1. TiO2-II (space group Pbcn), +1.6% uniaxial strain along [001]: GGA-PBE lowest optical-branch frequency at the BZ center (negative for an imaginary mode) 125.2 cm^-1
2. PbCd2SSe2 (space group P-3m1), +2.4% biaxial strain in the (0001) plane: PET-MAD-S 1.6 (machine-learned potential) lowest optical-branch frequency at the BZ center (negative for an imaginary mode) 29.62 cm^-1
3. Ga3PSb2 (space group Imm2, orthorhombic), -3.6% biaxial strain in the (010) plane: r²SCAN lowest optical-branch frequency at the BZ center (negative for an imaginary mode) 55.80 cm^-1
4. In2GaPAs2 (space group Imm2, orthorhombic): PET-OMat-S (machine-learned potential) lowest optical-branch frequency at the BZ center (negative for an imaginary mode) 51.17 cm^-1
5. IrCo3GeSi3 (space group R3): GGA-PBE lowest optical-branch frequency at the BZ center (negative for an imaginary mode) 123.2 cm^-1
6. SnGeSi14 (space group P-42m): GGA-PBEsol lowest optical-branch frequency at the BZ center (negative for an imaginary mode) 79.50 cm^-1
7. HfSSe (space group P-3m1, trigonal): r²SCAN+rVV10 lowest optical-branch frequency at the BZ center (negative for an imaginary mode) 22.01 cm^-1
8. ZrNiSn half-Heusler, +2% biaxial strain in the (001) plane, other dimensions held: PET-MAD-S 1.6 (machine-learned potential) lowest optical-branch frequency at the BZ center (negative for an imaginary mode) 178.0 cm^-1
9. KScF4 (space group I-4m2, tetragonal): PET-MAD-S 1.6 (machine-learned potential) lowest optical-branch frequency at the BZ center (negative for an imaginary mode) -158.5 cm^-1
10. cuprite-type Ag2O (space group Pn-3m), at 2 GPa: r²SCAN lowest optical-branch frequency at the BZ center (negative for an imaginary mode) 44.98 cm^-1
11. AgLiCu2Te2 (space group P-3m1, trigonal): GGA-PBE lowest optical-branch frequency at the BZ center (negative for an imaginary mode) 39.26 cm^-1
12. NiPd (space group C2/m, monoclinic): GGA-PBE lowest optical-branch frequency at the BZ center (negative for an imaginary mode) 99.90 cm^-1
13. AuCu2 (space group P-3m1): EAM (force field) lowest optical-branch frequency at the BZ center (negative for an imaginary mode) 78.30 cm^-1
14. Al2AsSb (space group Cm, monoclinic): PET-OMat-S (machine-learned potential) lowest optical-branch frequency at the BZ center (negative for an imaginary mode) 45.01 cm^-1
15. ZrSeS (space group P213): SevenNet-l3i5 (machine-learned potential) lowest optical-branch frequency at the BZ center (negative for an imaginary mode) -116.9 cm^-1
16. InAs, +1.5% biaxial strain in the (110) plane: GGA-PBE lowest optical-branch frequency at the BZ center (negative for an imaginary mode) 193.8 cm^-1
17. Si3C5 (space group P-43m, cubic), -2.25% biaxial strain in the (001) plane: GGA-PBE lowest optical-branch frequency at the BZ center (negative for an imaginary mode) 379.1 cm^-1
18. cubic NbC, +2.25% biaxial strain in the (001) plane: LDA lowest optical-branch frequency at the BZ center (negative for an imaginary mode) 466.1 cm^-1
19. Al4PSb3 (space group Pmm2), +2% biaxial strain in the (001) plane: MACE-MPA-0+D3(BJ) (machine-learned potential) lowest optical-branch frequency at the BZ center (negative for an imaginary mode) 62.09 cm^-1
20. antifluorite Ir2P: optB86b-vdW lowest optical-branch frequency at the BZ center (negative for an imaginary mode) 180.0 cm^-1
21. Mo2SSe2Te (space group P3m1), -0.8% biaxial strain in the (0001) plane: MACE-MPA-0+D3(BJ) (machine-learned potential) lowest optical-branch frequency at the BZ center (negative for an imaginary mode) 18.62 cm^-1
22. 3C-SiC (space group F-43m), +0.5% biaxial strain in the (111) plane: GFN1-xTB (tight binding) lowest optical-branch frequency at the BZ center (negative for an imaginary mode) 675.9 cm^-1
23. C (space group Fd-3m, cubic), -1.5% biaxial strain in the (001) plane: PBE+D4 lowest optical-branch frequency at the BZ center (negative for an imaginary mode) 1332 cm^-1, ε∞ (isotropic average) 5.796, directionally averaged long-wavelength refractive index 2.408, Δn (ne − no) 0.043; vs observed: unstrained C (diamond, Fd-3m): electronic permittivity 5.5, refractive index 2.4195 (at 589 nm); unstrained C (graphite, P63/mmc): size of the birefringence 0.5 (single crystal)
24. TaW5 (space group Cmmm, orthorhombic): EAM (force field) lowest optical-branch frequency at the BZ center (negative for an imaginary mode) 101.8 cm^-1
25. Ba2SnTiO6 (space group Pmm2, orthorhombic), on the lattice of Pb2SnTiO6: GGA-PBE lowest optical-branch frequency at the BZ center (negative for an imaginary mode) 94.67 cm^-1, ε∞ (isotropic average) 4.677
26. LiCaCu4 (space group Cmmm, orthorhombic): MACE-MPA-0 (machine-learned potential) lowest optical-branch frequency at the BZ center (negative for an imaginary mode) 87.43 cm^-1
27. RuIrNi (space group P3m1, trigonal): PET-OMat-S (machine-learned potential) lowest optical-branch frequency at the BZ center (negative for an imaginary mode) 107.1 cm^-1
28. Hf3Pt2Si3 (space group Cmcm, orthorhombic): SevenNet-0 (machine-learned potential) lowest optical-branch frequency at the BZ center (negative for an imaginary mode) 39.51 cm^-1
29. CuPt-ordered InGaAs2, -0.5% biaxial strain in the (0001) plane: PET-OMAD-S (machine-learned potential) lowest optical-branch frequency at the BZ center (negative for an imaginary mode) 41.57 cm^-1
30. wurtzite AlAs (space group P63mc), +3.6% biaxial strain in the (10-10) plane: GGA-PBEsol lowest optical-branch frequency at the BZ center (negative for an imaginary mode) 72.11 cm^-1
31. FeCoPt2 (space group F-43m, cubic): PET-OMat-S (machine-learned potential) lowest optical-branch frequency at the BZ center (negative for an imaginary mode) 106.1 cm^-1
32. Rh2O3 (space group R-3c, rhombohedral), -0.8% biaxial strain in the (0001) plane: SevenNet-0+D3(BJ) (machine-learned potential) lowest optical-branch frequency at the BZ center (negative for an imaginary mode) 106.5 cm^-1